DFT results

Crystal	Space group	Case	Method	Remark	Result	experimental value
YNi2B2Si	#139	-	PBEsol	-	ρ 5.617 g/cc; ⟨dNN⟩ 2.123 Å; lattice constant a 3.904 Å; cell parameter along the c axis 9.929 Å; mean distance d_avg of the 2 nearest atoms from the Si site 1.981 Å	-
YIn3N4	C2/m	-	PBE	-	ρ 7.532 g/cc; ⟨dNN⟩ 2.332 Å; lattice constant a 11.10 Å; cell length b 3.396 Å; cell parameter along the c axis 5.812 Å; lattice parameter β (conventional cell) 99.99 degrees	-
cubic perovskite KZnF3	-	uniaxial strain ε = -2.25% along [001]	r2SCAN	-	ρ 4.077 g/cc; ⟨dNN⟩ 2.175 Å; minimum first-shell distance around Zn 1.980 Å; maximum first-shell bond length around zinc 2.038 Å; mean lateral strain ε_lat 0.643 %	unstrained KZnF3 (perovskite, Pm-3m): density 4.02 g/cm³
Ba4GeSeTe4	#160	-	PBEsol	-	ρ 5.359 g/cc; ⟨dNN⟩ 3.303 Å; lattice constant a 4.758 Å; cell parameter along the c axis 57.42 Å; mean distance d_avg of the 6 nearest atoms from the Ba site 3.427 Å	-
NbVO4	#65	-	PBE	-	ρ 5.158 g/cc; ⟨dNN⟩ 2.000 Å; lattice constant a 6.624 Å; cell length b 6.730 Å; cell parameter along the c axis 3.002 Å; mean distance d_avg of the 6 nearest atoms from the V site 2.001 Å	-
CaSrRu2O6	#38	-	PBEsol	-	ρ 6.198 g/cc; ⟨dNN⟩ 2.067 Å; lattice constant a 7.308 Å; cell length b 3.181 Å; cell parameter along the c axis 9.815 Å; mean distance d_avg of the 8 nearest atoms from the Ca site 2.443 Å	-
TiWN2	#123	-	PBE	-	ρ 10.88 g/cc; ⟨dNN⟩ 2.147 Å; lattice constant a 3.039 Å; cell parameter along the c axis 4.293 Å; mean distance d_avg of the 6 nearest atoms from the W site 2.148 Å	-
Ca2OsGaO6	#225	-	r2SCAN	not the ground state	ρ 6.292 g/cc; ⟨dNN⟩ 2.088 Å; lattice constant a 7.721 Å; mean distance d_avg of the 12 nearest atoms from the Ca site 2.730 Å	-
SrCaTi2O6	#44	-	r2SCAN	-	ρ 4.558 g/cc; ⟨dNN⟩ 2.038 Å; lattice constant a 5.482 Å; cell length b 7.711 Å; cell parameter along the c axis 5.505 Å; mean distance d_avg of the 6 nearest atoms from the Ti site 1.960 Å	-
AlTaO4	#13	-	PBE	-	ρ 7.280 g/cc; ⟨dNN⟩ 1.917 Å; lattice constant a 4.562 Å; cell length b 5.516 Å; cell parameter along the c axis 4.930 Å; lattice parameter β (conventional cell) 91.16 degrees	AlTaO4 (alumotantite, Pbcn): density 7.47 g/cm³
InGaAl2N4	#1	-	PBEsol	-	ρ 5.179 g/cc; ⟨dNN⟩ 1.931 Å; lattice constant a 5.567 Å; cell length b 5.567 Å; cell parameter along the c axis 6.468 Å	-
BAlSbAs	#8	-	PBEsol	-	ρ 4.759 g/cc; ⟨dNN⟩ 2.249 Å; lattice constant a 12.73 Å; cell length b 7.663 Å; cell parameter along the c axis 9.192 Å; lattice parameter β (conventional cell) 133.1 degrees	-
ScGeGaTe4	I-4m2	-	PBEsol	-	ρ 6.069 g/cc; ⟨dNN⟩ 2.858 Å; lattice constant a 5.776 Å; cell parameter along the c axis 11.45 Å; mean distance d_avg of the 6 nearest atoms from the Ga site 2.888 Å	-
TiNbC2	#123	-	PBEsol	-	ρ 6.517 g/cc; ⟨dNN⟩ 2.187 Å; lattice constant a 3.099 Å; cell parameter along the c axis 4.373 Å; mean distance d_avg of the 6 nearest atoms from the Ti site 2.190 Å	-
NaTlCl3	Fm-3m	-	r2SCAN	-	ρ 3.296 g/cc; ⟨dNN⟩ 2.891 Å; lattice constant a 11.04 Å; mean distance d_avg of the 12 nearest atoms from the Na site 3.906 Å	-
HfVAlC	#187	P3m1 ordering, 0% unlike pairs	PBE	-	ρ 7.670 g/cc; ⟨dNN⟩ 2.324 Å; lattice constant a 3.138 Å; cell parameter along the c axis 27.25 Å	-